Calculated properties

Pd2AuZn, thin (110)-oriented layer, t ≈ 9 Å, outermost Au atoms replaced with Mg by DFT (PBEsol) → ⟨dNN⟩ 2.628 angstrom, vertical distance between the top and bottom atoms 7.260 angstrom, minimum distance d_min from a substitution site to any atom in the rest of the slab 2.701 angstrom
tetragonal RaBe2P2(100) surface [I4/mmm], 7.5 Å thick film by HSE06 hybrid DFT → ⟨dNN⟩ 2.386 angstrom, film thickness measured between the outermost atomic centers 5.908 angstrom, shortest interatomic distance 2.114 angstrom
rhombohedral V2CoNiSi2(11-20) surface [R-3m], 3.8 Å thick film by r2SCAN meta-GGA (remark: doubtful) → ⟨dNN⟩ 2.277 angstrom, film thickness measured between the outermost atomic centers 2.253 angstrom, shortest interatomic distance 2.254 angstrom
alpha-niobium subcarbide(010) surface [Pnma], 9.2 Å thick film by r2SCAN meta-GGA → ⟨dNN⟩ 2.128 angstrom, film thickness measured between the outermost atomic centers 7.693 angstrom, shortest interatomic distance 2.047 angstrom
rhombohedral BaCu(11-20) surface [R-3m], 8.7 Å thick film by r2SCAN meta-GGA → ⟨dNN⟩ 2.826 angstrom, film thickness measured between the outermost atomic centers 6.753 angstrom, shortest interatomic distance 2.442 angstrom
AcAt3, (0001) film, about 12 Å thick, with Br for the outermost At by DFT (PBEsol) → ⟨dNN⟩ 3.278 angstrom, vertical distance between the top and bottom atoms 9.805 angstrom, minimum distance d_min from a substitution site to any atom in the rest of the slab 3.095 angstrom
hexagonal Ti4SiC2As(11-20) surface [P-6m2], 4.6 Å thick film by r2SCAN meta-GGA → ⟨dNN⟩ 2.157 angstrom, film thickness measured between the outermost atomic centers 3.995 angstrom, shortest interatomic distance 2.003 angstrom
trigonal Ag3ZnAl6(10-10) surface [P-3m1], 10.2 Å thick film by DFT (PBEsol) → ⟨dNN⟩ 2.670 angstrom, film thickness measured between the outermost atomic centers 8.927 angstrom, shortest interatomic distance 2.645 angstrom
orthorhombic iron dinitride (FeN2) [Pnnm], (010)-oriented surface, 4.6 Å thick film by r2SCAN meta-GGA → ⟨dNN⟩ 1.422 angstrom, film thickness measured between the outermost atomic centers 3.705 angstrom, shortest interatomic distance 1.221 angstrom
UCu2P2 [P-3m1], (11-20) surface, 3.8 Å film by DFT (PBEsol) → ⟨dNN⟩ 2.352 angstrom, film thickness measured between the outermost atomic centers 2.081 angstrom, shortest interatomic distance 2.272 angstrom
trigonal CoAgAl2(10-10) surface [P-3m1], 9.8 Å thick film by r2SCAN meta-GGA → ⟨dNN⟩ 2.477 angstrom, film thickness measured between the outermost atomic centers 7.928 angstrom, shortest interatomic distance 2.364 angstrom
hexagonal Mn3Sn(10-10) surface [P63/mmc], 13.9 Å thick film by DFT (PBEsol) (remark: doubtful) → ⟨dNN⟩ 2.433 angstrom, film thickness measured between the outermost atomic centers 12.75 angstrom, shortest interatomic distance 2.280 angstrom
SrNi2Ga2, thin (001)-oriented layer, thickness: approx. 9 Å, indexing: ordered cell, substitution: Pt for outermost Ni by DFT (PBEsol) → ⟨dNN⟩ 2.483 angstrom, vertical distance between the top and bottom atoms 8.727 angstrom, minimum distance d_min from a substitution site to any atom in the rest of the slab 2.412 angstrom
tetragonal ZrVSb(001) surface [I4/mmm], 14.3 Å thick film by r2SCAN meta-GGA → ⟨dNN⟩ 2.803 angstrom, film thickness measured between the outermost atomic centers 11.36 angstrom, shortest interatomic distance 2.752 angstrom
zircon-type EuCrO4(100) surface, 3.6 Å thick film by DFT (PBEsol) → ⟨dNN⟩ 1.778 angstrom, film thickness measured between the outermost atomic centers 2.544 angstrom, shortest interatomic distance 1.642 angstrom
tetragonal Sc4RuZn(101) surface [P4/mmm], 12.4 Å thick film by r2SCAN meta-GGA → ⟨dNN⟩ 2.711 angstrom, film thickness measured between the outermost atomic centers 12.41 angstrom, shortest interatomic distance 2.454 angstrom
tetragonal protactinium tetrachloride (PaCl4) [I41/amd], (001)-oriented surface, 11.2 Å thick film by DFT (PBEsol) → ⟨dNN⟩ 2.633 angstrom, film thickness measured between the outermost atomic centers 10.29 angstrom, shortest interatomic distance 2.499 angstrom
HfIn2, (010) film, about 14 Å thick, with Sn for the outermost In by DFT (PBEsol) → ⟨dNN⟩ 3.002 angstrom, vertical distance between the top and bottom atoms 11.88 angstrom, minimum distance d_min from a substitution site to any atom in the rest of the slab 3.128 angstrom
trigonal NaCuBrI(11-20) surface [P3m1], 10.8 Å thick film by HSE06 hybrid DFT → ⟨dNN⟩ 2.581 angstrom, film thickness measured between the outermost atomic centers 9.515 angstrom, shortest interatomic distance 2.394 angstrom
monoclinic Au5Zn2(001) surface [C2/c], 11.0 Å thick film by r2SCAN meta-GGA → ⟨dNN⟩ 2.616 angstrom, film thickness measured between the outermost atomic centers 9.381 angstrom, shortest interatomic distance 2.542 angstrom
orthorhombic Rb2PdF3Cl(110) surface [Amm2], 8.9 Å thick film by HSE06 hybrid DFT → ⟨dNN⟩ 2.219 angstrom, film thickness measured between the outermost atomic centers 8.538 angstrom, shortest interatomic distance 1.960 angstrom
monoclinic NiNbO4(001) surface [C2/m], 6.1 Å thick film by r2SCAN meta-GGA → ⟨dNN⟩ 1.858 angstrom, film thickness measured between the outermost atomic centers 4.634 angstrom, shortest interatomic distance 1.764 angstrom
orthorhombic CaNi2P4(010) surface [Fddd], 4.6 Å thick film by r2SCAN meta-GGA → ⟨dNN⟩ 2.234 angstrom, film thickness measured between the outermost atomic centers 3.686 angstrom, shortest interatomic distance 2.112 angstrom
orthorhombic RbLi2F3(100) surface [Immm], 9.6 Å thick film by HSE06 hybrid DFT → ⟨dNN⟩ 2.034 angstrom, film thickness measured between the outermost atomic centers 7.899 angstrom, shortest interatomic distance 1.799 angstrom